orthorhombic PtBiTe (space group Pmn2_1, #31), +0.8% uniaxial strain along [001]; MS2; density of states within about 0.2 eV of the Fermi energy 0.527 states/eV per atom
tetragonal Mg2Rh4ZnSi (space group P4/mmm, #123); HSE06; density of states within about 0.2 eV of the Fermi energy 0.251 states/eV per atom